Computed values

| formula | symmetry | case | theory | remark | result |
|---|---|---|---|---|---|
| Ni5Si | Cmmm | (010) facet, 10.2 Å thin film | DFT (r2SCAN) | doubtful | work function 4.86 eV |
| RuRh8 | I4/mmm | (100) facet, 4.0 Å thin film | DFT (r2SCAN) | - | work function 4.25 eV |
| InGa2P2Sb | Imm2 | Si_{P} (next to 4 Ga), site fraction 1/10 | DFT-PBEsol | - | calculated energy gap between occupied and unoccupied states 0.000 eV |
| Bi3InSe6 | Cmc21 | - | r²SCAN+D3(BJ)-ATM | doubtful | directional harmonic mean hole mass ⟨1/mh*⟩⁻¹ 0.517 m_e |
| PdCuIn4 | I422 | neutral N interstitial, 24-atom cell | r²SCAN+SOC | doubtful | electronic density of states near the Fermi level (within about 0.4 eV) 0.321 states/eV per atom |
| Ga2Al3BN6 | R3 | neutral Vac_{B}, 48-atom simulation cell | DFT (r2SCAN) | - | calculated maximum bandgap in the neighbourhood of the Fermi energy 2.793 eV; calculated energy gap between occupied and unoccupied states 0.736 eV |
| Bi3Te2Se2 | C2/m | - | BEEF-vdW | - | electronic density of states near the Fermi level (within about 0.2 eV) 0.380 states/eV per atom |
| V3Al | Pm-3n | Ru substituting for Al, 1 in 8 | PBEsol+DMFT | - | largest local d moment surviving at long times in the paramagnet 0.413 μB; largest instantaneous d-shell magnetic moment 1.935 μB |
| ordered Ba0.5Sr0.5Te | P4/mmm | (110) facet, 13.6 Å thin film | rev-vdW-DF2 | - | E_vac − E_CBM 2.84 eV |
| K2LaO6I | Fm-3m | neutral Vac_{I}, 40-atom simulation cell | DFT (r2SCAN) | - | net magnetic moment of the simulation cell (spin only) 1 μB; max. atomic spin moment ms 0.068 μB |
| TiV5Mo2 | I4/mmm | - | DFT (r2SCAN) | - | volume per atom 14.2 A^3/atom |
| YNiIn | P31m | Hf substituting for Y, 1 in 9 | rev-vdW-DF2 | doubtful: it includes the strain energy of another functional's geometry | substitution energy E_sub 0.52 eV |
| wolframite-type ScTaO4 | P2/c | Gd_{Sc}, site fraction 1/4 | hybrid DFT (HSE06) | doubtful: it includes the strain energy of another functional's geometry | substitution energy E_sub 0.46 eV |
| Zr3Ge2 | P4/mbm | neutral Ge vacancy, 30-atom cell, Zr-rich | hybrid DFT (HSE06) | doubtful: it includes the strain energy of another functional's geometry | E_form 1.43 eV |
| Cr2RhN | R3m | (11-20) facet, 8.0 Å thin film | DFT (r2SCAN) | - | work function 4.39 eV |
| Sc4InSe6 | P21/m | Pb substituting for In, 1 in 4 | r²SCAN+rVV10 | doubtful: it includes the strain energy of another functional's geometry | substitution energy E_sub -0.16 eV |
| V3SnO8 | P2 | Ta_{V} (site 2 of 3), site fraction 1/6 | DFT (r2SCAN) | - | electronic density of states near the Fermi level (within about 0.4 eV) 0.241 states/eV per atom; spin polarization near the Fermi level 99.89 %; net magnetic moment of the simulation cell (spin only) 6 μB; max. atomic spin moment ms 1.386 μB |
| MgZnGa | C2/m | - | DFT-PBEsol | - | Debye temperature derived from elastic moduli 244.9 K |
| ordered PtS0.5Se1.5 | Cm | sheet, 1-layer slab | rVV10 | doubtful | E_vac − E_CBM 4.79 eV |
| VNi2Si3 | P-4m2 | Bi_{Si} (site 1 of 3), doped with 16.7% bismuth | DFT-PBEsol | - | spin polarization near the Fermi level 22.80 %; net magnetic moment of the simulation cell (spin only) 1.52 μB; max. atomic spin moment ms 0.632 μB |
| Ni8N | Fm-3m | (111) facet, 8.2 Å thin film | DFT (r2SCAN) | - | E_surf 2.10 J/m² |
| Ca2NF | Fd-3m | (001) facet, 4.9 Å thin film | hybrid DFT (HSE06) | - | calculated band-gap energy 1.90 eV |
| Ta2PdNiSi4 | Pm | - | DFT-PBEsol | - | calculated band-gap energy 0.00 eV |
| Ba2WInO6 | Fm-3m | neutral Vac_{O}, 30-atom simulation cell | hybrid DFT (HSE06) | - | electronic density of states near the Fermi level (within about 0.4 eV) 0.280 states/eV per atom |